Task: estimate the r2SCAN result for LiNd2RuO6 (P21/c) (remark: 4f levels left out).
Answer: computed energy gap 1.3 eV

Task: estimate the r²SCAN+rVV10 result for Sn2GeO6 (Pnnm, orthorhombic).
Answer: volume per atom 11 Å^3/atom

Q: What does PBEsol+DMFT at 600 K with a fixed double counting, paramagnetic give for Cr2Ga (P-3m1, trigonal) (double counting: fixed, kelvin: 600)?
A: The computed paramagnetic-phase band gap from dynamical mean-field theory is 0.0 eV, the m*/m_DFT from DMFT is 1.50, the electronic specific heat coefficient γ per formula unit from dynamical mean-field theory is 11.5 mJ/(mol K²), the largest dynamically screened local magnetic moment along a single axis in the paramagnetic phase (DMFT) is 0.50 Bohr magnetons and the largest instantaneous local magnetic moment along one axis from DMFT is 2.12 Bohr magnetons.

Q: What does r²SCAN+rVV10 give for YCuAlP (Pmmn)?
A: The ΔHf is -1.0 eV atom⁻¹.

Task: estimate the r2SCAN result for Ca5LaCo6N6 (P-4m2, tetragonal).
Answer: net magnetization 0.0 μB/atom

Task: estimate the a learned potential, quasi-harmonic to first order, on a structure that the potential relaxed and DFT didn't result for Ni6CoMn8O23F (P1, triclinic).
Answer: direction-averaged linear CTE at 300 K (MLIP) 6.7 ×10⁻⁶ K⁻¹, average coefficient of linear thermal expansion between 300 and 1000 K from a machine-learned interatomic potential 8.6 ×10⁻⁶ K⁻¹, Grüneisen parameter γ at 300 K (MLIP) 1.28 and (∂P/∂T)_V at 300 K from a machine-learned interatomic potential 4.11 MPa/K

Task: estimate the r²SCAN+rVV10 result for GaSnO2 (C2/m).
Answer: mass density 6.14 g/cc, decomposition energy ΔEd (compound minus competing phases) 52 meV per atom, E_coh per atom 4.71 eV atom⁻¹ and electronic density of states at the Fermi level N(EF) 0.09 per eV per atom

Q: What does r²SCAN+rVV10 give for Li5AsO (Pna21, orthorhombic)?
A: The K0 is 39 GPa.

Q: What does r2SCAN give for GaTaO4 (gallium tantalate) (I41/a, tetragonal)?
A: The mass density is 8.74 g/cc and the E_coh per atom is 6.35 eV atom⁻¹.

Task: estimate the r²SCAN+U result for trirutile Ta2VO6.
Answer: shear modulus 93 GPa and tensile modulus 243 GPa

Task: estimate the r2SCAN result for Y2TiFe6Os3B6 (R-3m, rhombohedral).
Answer: net magnetization 0.0 μB/atom

Task: estimate the r2SCAN result for Ti3Si (I-4, tetragonal).
Answer: net magnetization 0.0 μB/atom

Task: estimate the r²SCAN+U+rVV10 result for FeSb3O6 (Pc, monoclinic).
Answer: mass density 5.82 g/cc and decomposition energy ΔEd (compound minus competing phases) 26 meV per atom

Task: estimate the r²SCAN+rVV10 result for Be3Sb2P4 (P21212, orthorhombic).
Answer: mass density 3.75 g/cc, decomposition energy ΔEd (compound minus competing phases) 104 meV per atom, E_coh per atom 3.68 eV atom⁻¹ and electronic density of states at the Fermi level N(EF) 0.05 per eV per atom

Task: estimate the r2SCAN result for RuSiO4 (P21, monoclinic).
Answer: ΔHf -2.0 eV atom⁻¹

Task: estimate the r²SCAN+rVV10 result for Si2Sb2Te (P2/c, monoclinic).
Answer: ΔHf 0.0 eV atom⁻¹

Q: What does diffusion Monte Carlo on cohesion (with LDA's fixed nodes) give for Cs4SiBr3 (I-43m, cubic)?
A: The DMC cohesive energy is 3.09 eV atom⁻¹.

Task: estimate the r2SCAN result for YCu2Si (Cmcm) (no spin).
Answer: mass density 6.03 g/cc, E_coh per atom 4.54 eV atom⁻¹ and electronic density of states at the Fermi level N(EF) 0.466 per eV per atom

Task: estimate the r2SCAN result for K8Ag2WS8 (C2, monoclinic).
Answer: K0 16 GPa

Q: What does G0W0 from HSE06 with spin-orbit coupling give for SrPb2 (P-3m1) (start: HSE06)?
A: The energy margin of the class assignment at the G0W0 level is 0.14 eV, the E_inv (G0W0, negative for inverted bands) is -2.85 eV and the persistent inversion energy in the single-shot GW approximation is -0.14 eV.

Q: What does r²SCAN+rVV10 give for ScMg3TiSb4 (C2)?
A: The volume per atom is 26 Å^3/atom.

Task: estimate the r2SCAN result for Na3Sr5Nb4V4O24 (C2, monoclinic).
Answer: mass density 5.08 g/cc, decomposition energy ΔEd (compound minus competing phases) 23 meV per atom, E_coh per atom 6.06 eV atom⁻¹ and electronic density of states at the Fermi level N(EF) 0.08 per eV per atom

Q: What does r2SCAN give for Ge3N4 (germanium(IV) nitride) (Pmn21, orthorhombic)?
A: The volume per atom is 12 Å^3/atom.

Q: What does HSE06 give for Te2Se (P63mc, hexagonal)?
A: The computed energy gap is 0.8 eV.

Q: What does r2SCAN give for Nb3O5 (P-1, triclinic) (no spin)?
A: The ΔHf is -2.7 eV atom⁻¹.

Task: estimate the r²SCAN+U result for TiV2O4 (Imma, orthorhombic).
Answer: net moment per magnetic atom from an unconstrained noncollinear calculation 0.00 Bohr magnetons

Task: estimate the r²SCAN+U result for CuTiO3 (copper titanate) (P-1, triclinic).
Answer: shear modulus 63 GPa and tensile modulus 163 GPa

Q: What does r2SCAN give for La2Sn2Te (Amm2, orthorhombic)?
A: The K0 is 49 GPa.

Q: What does r2SCAN give for the CsCl-type cesium iodide(321) surface (Pm-3m, cubic)?
A: The γ_surf is 0.1 J/m2.

Q: What does PBEsol+DMFT at 600 K with a fixed double counting give for Zr2MnRu (Fm-3m) (double counting: fixed, bands: pbesol, kelvin: 600)?
A: The minimum of the magnetic-ion character at the VBM and at the CBM (DMFT, 0 if gapless or if the gap is set by a wide band) is 0.00 %.

Q: What does r2SCAN give for Ti4SiN3 (P63/mmc)?
A: The volume per atom is 11 Å^3/atom.

Task: estimate the r2SCAN result for SrSc2TiS6 (P-31m).
Answer: ΔHf -2.0 eV atom⁻¹